Simulation summary

optB88-vdW//rev-vdW-DF2 run on *SiHF3 → *SiF3 + *H on C54-TiSi2(111) (Si-terminated) (remark: the same calculation in rev-vdW-DF2 missed its lab check; DFT didn't follow the whole path) finished: transition-state energy referenced to the vapour-phase reactant = 0.06 eV
optB88-vdW//rev-vdW-DF2 run on HF* → F* + H* on F-precovered Mo(110) (7.1 F atoms/nm²), simulation cell of 1.12 nm² in the surface plane (remark: the same calculation in rev-vdW-DF2 missed its lab check on clean surfaces' barriers; any barrier to entering the layer is left out) finished: transition-state energy referenced to the vapour-phase reactant = 0.21 eV
RPBE//rev-vdW-DF2 run on reaction Ru(acac)3* → Ru(acac)2* + acac* on Ru(0001) precovered with 1.3 acac per nm², 1.59 nm² cell, acac: acetylacetonate (remark: the barrier may be too high, as the path starts above the reactants' lowest state; any barrier to entering the layer is left out; DFT didn't follow the whole path) finished: transition-state energy referenced to the vapour-phase reactant = 3.00 eV
optB88-vdW//rev-vdW-DF2 run on surface reaction SiCl2I2* → SiClI2* + Cl* on the Si-terminated PtSi(011) surface (axes b < a < c) (remark: the same calculation in rev-vdW-DF2 missed its lab check; further bonds break past the saddle) finished: transition-state energy referenced to the vapour-phase reactant = -0.38 eV
RPBE//rev-vdW-DF2 run on the reaction RhCl(PF3)2* → RhCl(PF3)* + PF3* on Rh(111) precovered with 5.1 C2H5 per nm², 1.57 nm² cell finished: transition-state energy referenced to the vapour-phase reactant = 1.43 eV, coverage-induced shift of the transition-state energy from its clean-surface value, both relative to the gas phase = 2.83 eV
RPBE//rev-vdW-DF2 run on C2H4* dissociation to CH2CH* + H* on the NiAl(110) surface exposing both Al and Ni finished: transition-state energy referenced to the vapour-phase reactant = 1.20 eV
RPBE//rev-vdW-DF2 run on dissociation of adsorbed CH3CH2CH2CH3 into adsorbed CH3CH2CH2CH2 and H on Ni/Si-terminated NiSi(010) (b < a < c setting) finished: transition-state energy referenced to the vapour-phase reactant = 1.77 eV
RPBE//rev-vdW-DF2 run on SiH2I2* dissociation into SiHI2* and H* on the Si-terminated (112) surface of tetragonal MoSi2 with 12.1 preadsorbed O atoms per nm², simulation cell of 1.24 nm² in the surface plane (remark: the layer has a lower arrangement that the search missed; the surface itself rearranges; may include a further rebuilding of the surface) finished: transition-state energy referenced to the vapour-phase reactant = 1.68 eV